First-principles data

tetragonal ordered Mg0.25Zn0.75O [I4/mmm] / PBEsol+D3(BJ) (remark: doubtful: it includes the strain energy of another functional's geometry) / E_f: -1.80 eV atom⁻¹
tetragonal Sc3RhCo2 [P4/mmm], (110) surface plane, 8.8 Å slab / r²SCAN / electronic density of states near the Fermi level (within about 0.2 eV): 0.626 states/eV per atom / spin polarisation of the electronic states near the Fermi level: -25.39 % / largest local magnetic moment (spin contribution): 1.469 μ_B
hexagonal Ti4SiN3 [P63/mmc] / GFN1-xTB (tight binding) / bulk modulus B: 202 GPa
orthorhombic Ti4Pd2Si3Ge [Amm2] / r²SCAN / theoretical density: 6.229 g cm⁻³ / mean nearest-neighbor separation: 2.456 Å / cell length a: 3.780 Å / length of lattice vector b: 8.909 Å / cell length c: 8.885 Å / mean nearest-neighbour (NN) distance of silicon for a coordination number of 9: 2.568 Å
KPb2C2O6F [P63/mmc], sheet, 1 layer / vdW-DF-C09 / reciprocal of the direction-averaged inverse hole effective mass: 1.797 mₑ
tetragonal Fe2NiZnN [P4/mmm] / r²SCAN / electronic density of states near the Fermi level (within about 0.4 eV): 0.523 states/eV per atom / spin polarisation of the electronic states near the Fermi level: -57.14 % / largest local magnetic moment (spin contribution): 2.472 μ_B
monoclinic InGaAl3Sb5 [Cm] / PET-OMat-S+D3(BJ) (machine-learned potential) / isotropic shear modulus μ (Hill approximation): 25.75 GPa / Hill-averaged Young's modulus: 66.03 GPa / Poisson's ratio (Hill): 0.282 / Vickers hardness (empirical model): 3.889 GPa / aggregate compressional wave velocity V_P: 4.196 km/s / transverse sound velocity v_t of the polycrystalline aggregate: 2.312 km/s
tetragonal HfSnTe2 [P4mm] / r²SCAN+rVV10 / theoretical density: 8.723 g cm⁻³ / mean nearest-neighbor separation: 3.043 Å / mean nearest-neighbour (NN) distance of hafnium for a coordination number of 9: 3.077 Å / mean nearest-neighbour (NN) distance of tin for a coordination number of 9: 3.092 Å
tetragonal BaPbCl4 [P4/mmm] / HSE06 / computed maximum gap around the Fermi energy: 4.274 eV / computed energy gap between occupied and unoccupied states: 4.274 eV
monoclinic Mg9La16Y2 [C2/m], near pair / HSE06 (remark: doubtful: it includes the strain energy of another functional's geometry) / E_int of the pair (< 0 for attraction): 0.003 eV
NiSe [P42/mnm], (001) surface, 10.7 Å film / GGA-PBEsol / surface energy: 0.87 J/m^2
hexagonal Zr4AuN3 [P63/mmc], carbon dopant on a nitrogen site (C(N)) (site 2 of 2), 1 in every 18 substituted / r²SCAN / electronic density of states near the Fermi level (within about 0.4 eV): 0.395 states/eV per atom
hexagonal Hf2S [P63/mmc], gold dopant on a hafnium site (Au(Hf)), 1 in every 16 substituted / GGA-PBEsol / substitution energy E_sub: 1.11 eV
orthorhombic Hf3Co3Ga [Cmcm], neutral vacant hafnium site (Va(Hf)) (6-fold site), supercell of 42 atoms / GGA-PBEsol / electronic density of states near the Fermi level (within about 0.4 eV): 0.829 states/eV per atom
orthorhombic Cu2GeSSe2 [Imm2], (010) surface plane, 11.5 Å slab / BLYP / computed band gap E_g: 0.00 eV
orthorhombic Ni5SiSeS [Cmcm] / r²SCAN+D3(BJ) / volume: 13.3 Å^3/atom
tetragonal TaNbW4Mo2 [P-4m2], zirconium dopant on a tungsten site (Zr(W)) (site 1 of 3), x_Zr = 25% / WC / electronic density of states near the Fermi level (within about 0.4 eV): 0.747 states/eV per atom
YCuAs2 [I4/mmm], (100) surface, 5.8 Å film / GAM / electronic density of states near the Fermi level (within about 0.2 eV): 0.554 states/eV per atom
tetragonal Ca2CoSn8 [P4/mmm], neutral vacant tin site (Va(Sn)) (site 2 of 3), supercell of 33 atoms / GGA-PBEsol / electronic density of states near the Fermi level (within about 0.4 eV): 0.504 states/eV per atom
Mn2AlSi [I4/mmm], (100) surface, 5.6 Å film / HSE06 / E_vac − E_F: 4.21 eV
orthorhombic La2Pd2Cu [Immm] / PET-OMat-S (machine-learned potential) / isotropic shear modulus μ (Hill approximation): 16.46 GPa / Hill-averaged Young's modulus: 45.93 GPa / Poisson's ratio (Hill): 0.395 / aggregate compressional wave velocity V_P: 3.411 km/s / transverse sound velocity v_t of the polycrystalline aggregate: 1.420 km/s / elastic Debye temperature θ_D: 169.3 K
La6GeBi2Te3 [C2/m], neutral La interstitial, 36-atom cell, from the pure elements / MACE-MPA-0 (machine-learned potential) / formation energy E_f: 2.68 eV
monoclinic CuRu5Pt2Zn2 [C2] / r²SCAN (remark: doubtful: the cell and its end members may not have kept one structure) / mixing enthalpy with respect to C2/c Cu3PtZn and C2/c Ru3PtZn: 95.22 meV per atom
cubic Mn3Co [Fm-3m], copper dopant on a manganese site (Cu(Mn)) (next to 8 Mn), 1 in every 24 substituted / r²SCAN / electronic density of states near the Fermi level (within about 0.4 eV): 0.832 states/eV per atom / spin polarisation of the electronic states near the Fermi level: -2.30 % / cell spin magnetic moment: 91.45 μ_B / largest local magnetic moment (spin contribution): 3.592 μ_B